Calculated properties

When orthorhombic Mg2AgAl (Cmcm) is calculated with r2SCAN, the magnetization M is 0.0 Bohr magnetons per atom.
We ran r2SCAN+rVV10 on Ti3Sn2O10 (Cmm2) and found that its magnetization M is 0.0 Bohr magnetons per atom.
We ran r2SCAN on monoclinic Sr2Cu2ZrS5 (C2/m) and found that its magnetization M is 0.0 Bohr magnetons per atom.
We ran r2SCAN on hexagonal Sc7ZrB16 (P6/mmm) and found that its magnetization M is 0.0 Bohr magnetons per atom.
When orthorhombic TiIr (Cmmm) is calculated with r2SCAN, the magnetization M is 0.0 Bohr magnetons per atom.
We ran r2SCAN+rVV10 on Ta4MoS10 (Cm) (remark: the magnetic order is undecided) and found that its magnetization M is 0.1 Bohr magnetons per atom.
We ran r2SCAN+rVV10 on rhombohedral YZnPO (R-3m) and found that its magnetization M is 0.0 Bohr magnetons per atom.
We ran HSE06 on orthorhombic SrGa2B2O7 (Cmcm) and found that its magnetization M is 0.0 Bohr magnetons per atom.